Computed values

r2SCAN+rVV10 run on Ag3OsBr6Cl2 (C2/m) finished: Ag 4d PDOS per atom integrated over occupied states = 9.8, band center ε_4d − EF of occupied Ag states = -2.76 eV, Os 5d PDOS per atom integrated over occupied states = 6.2, band center ε_5d − EF of occupied Os states = -3.63 eV, Br 4p PDOS per atom integrated over occupied states = 5.3, band center ε_4p − EF of occupied Br states = -2.97 eV
DFT (r2SCAN) run on Ca4AuGa (C2/c) finished: ρλ along the worst axis = 32.9 ×10⁻¹⁶ Ω m²